DFT results

With r2SCAN ΔSCF on r2SCAN+rVV10 geometries, we obtain for a Ti atom (in Cl3Ti; bonded to 3 Cl, and to 2 O of the surface) of the adsorbed product of the step TiCl4 → TiCl3* + Cl* on pristine MgO(100) (surface concentration Γ = 0.71 nm⁻²) (remark: not checked against measurements; the product may have lower forms; less sure, as electrons probably drifted into a level that the hole pulls down; less sure for a transition metal in a compound) a Ti 2p3/2 core-level shift with respect to Ti bound to 4 Cl atoms in gaseous TiCl₄ of -3.27 eV and a final-state contribution to the Ti 2p3/2 core-level shift relative to Ti bonded to 4 Cl in gas-phase TiCl₄ of -1.42 eV.
With r2SCAN ΔSCF on r2SCAN+rVV10 geometries, we obtain for a surface Ti atom (bonded to 5 N, and to Si of the adsorbate; 0.1 Å below the adsorbate-free surface's top heavy atom) beside intact adsorbed SiI4 on bare TiN(100) (coverage 0.86 per nm²) (remark: its lab check passed, but had no case like this; partly dissociated, with a bond stretched by over 18%; at best metastable, as a reacted form is lower) a Ti 2p3/2 binding energy shift relative to the substrate peak of -0.07 eV, an initial-state term of ΔEB(Ti 2p3/2) relative to the substrate line of -0.15 eV and a final-state contribution to the Ti 2p3/2 core-level shift relative to the substrate peak of 0.08 eV.
With PBEsol ΔSCF on r2SCAN+rVV10 geometries, we obtain for a surface Ti atom (bonded to 5 O, and to O of the adsorbate; 1.5 Å below the adsorbate-free surface's top heavy atom) beside the adsorbed product of the step O-TiCl3* + H2O → O-TiCl2(OH)* + HCl (earlier: TiCl4 binds at O-H and loses Cl as HCl) on hydroxylated anatase TiO₂(001) at a terminal OH coverage of 4.7 nm⁻² (surface concentration Γ = 0.78 nm⁻²) (remark: its lab check passed, but had no case like this; the real surface's full reconstruction is left out; the product may have lower forms; less sure for a transition metal in a compound) a Ti 2p3/2 binding energy shift relative to the substrate peak of 0.11 eV.
Calculations on a Ti atom (bonded to 4 O, and to Cu of the surface) of intact adsorbed Ti(OMe)4 on clean (111) surface of copper (surface concentration Γ = 1.14 nm⁻²) with r2SCAN ΔSCF on r2SCAN+rVV10 geometries (remark: not checked against measurements; less sure for a transition metal in a compound) yield a core-level Ti 2p3/2 binding-energy shift (relative to Ti bonded to 4 O in gaseous Ti(OMe)4, after adding the adsorbate-free surface's work function) of -1.59 eV, an initial-state part of the Ti 2p3/2 shift (relative to Ti bonded to 4 O in gaseous Ti(OMe)4, after adding the adsorbate-free surface's work function) of 1.73 eV and a final-state (screening) part of the Ti 2p3/2 shift (relative to Ti bonded to 4 O in gaseous Ti(OMe)4, after adding the adsorbate-free surface's work function) of -3.32 eV.
Calculations on a Ti atom (bonded to 4 F, and to O of the surface) of intact adsorbed TiF4 on α-cristobalite SiO₂(101) surface with 2.4 OSi(CH3)3 and 2.4 OH groups per nm² (surface concentration Γ = 0.61 nm⁻²) with PBEsol ΔSCF on r2SCAN+rVV10 geometries (remark: not checked against measurements; one of several forms of this termination; less sure, as electrons probably drifted into a level that the hole pulls down; less sure for a transition metal in a compound) yield a Ti 2p3/2 core-level shift with respect to Ti bound to 4 F atoms in gaseous TiF₄ of -2.76 eV.
With r2SCAN ΔSCF on r2SCAN+rVV10 geometries, we obtain for a surface Ti atom (bonded to 6 Si, and to O, Cl and Mo of the adsorbate; 0.1 Å above the adsorbate-free surface's top heavy atom) beside reacted MoOCl4 (split into Cl2Mo (on Si and Ti), O (on Si and Ti) and 2 × Cl (on Ti)) on bare C54-TiSi2(001) (coverage 0.64 per nm²) (remark: its lab check passed, but had no case like this; the thin slab distorts; the surface is metastable, as it has a lower form; other products may be lower) a Ti 2p3/2 binding energy shift relative to the substrate peak of 0.77 eV, an initial-state term of ΔEB(Ti 2p3/2) relative to the substrate line of 1.05 eV and a final-state contribution to the Ti 2p3/2 core-level shift relative to the substrate peak of -0.28 eV.
Calculations on a Ti atom (in Cl3Ti; bonded to 3 Cl, and to S of the surface) of the adsorbed product of the step S-H* + TiCl4 → S-TiCl3* + HCl on Ge(100)-(2×1) with one SH and one H coadsorbed on each dimer in a non-alternating arrangement along the row (surface concentration Γ = 0.78 nm⁻²) with r2SCAN ΔSCF on r2SCAN+rVV10 geometries (remark: not checked against measurements; the product may have lower forms; less sure, as electrons probably drifted into a level that the hole pulls down; less sure for a transition metal in a compound) yield a Ti 2p3/2 core-level shift with respect to Ti bound to 4 Cl atoms in gaseous TiCl₄ of -3.08 eV and a final-state contribution to the Ti 2p3/2 core-level shift relative to Ti bonded to 4 Cl in gas-phase TiCl₄ of -2.51 eV.
With r2SCAN ΔSCF on r2SCAN+rVV10 geometries, we obtain for a Ti atom (in C4H12O4Ti; bonded to 4 O, and to O of the surface) of reacted Ti(OMe)4 (turned into C4H13O5Ti (with OH from the slab, on Si)) on Si(100)-(2×1) with one OH and one H coadsorbed on each dimer in a non-alternating arrangement along the row (surface concentration Γ = 0.85 nm⁻²) (remark: not checked against measurements; the surface is metastable, as it has a lower form; other products may be lower; less sure, as electrons probably drifted into a level that the hole pulls down; less sure for a transition metal in a compound) a core-level Ti 2p3/2 binding-energy shift (relative to Ti bonded to 4 O in gaseous Ti(OMe)4) of -1.12 eV and a final-state (screening) part of the Ti 2p3/2 shift (relative to Ti bonded to 4 O in gaseous Ti(OMe)4) of -2.00 eV.
With HSE06 ΔSCF on r2SCAN+rVV10 geometries, we obtain for a Ti atom (in C4H13N2OTi; bonded to O and 2 N, and to 2 O of the surface) of the adsorbed product of the step O-Ti(NMe2)3* + H2O → O-Ti(NMe2)2(OH)* + HNMe2 (earlier: Ti(NMe2)4 binds at O-H and loses NMe2 as HNMe2) on amorphous InGaZnO4 with 6.9 OH per nm² (coverage 0.86 per nm²) (remark: not checked against measurements; one small patch, and a learned potential made the glass; the surface is metastable, as it has a lower form; the product may have lower forms; less sure for a transition metal in a compound) a core-level Ti 2p3/2 binding-energy shift (relative to Ti bonded to 4 N in gaseous Ti(NMe2)4) of 1.04 eV.